PNO4 (P21/c) | DFT-HSE06 | calculated direct gap E_g^dir 3.90 eV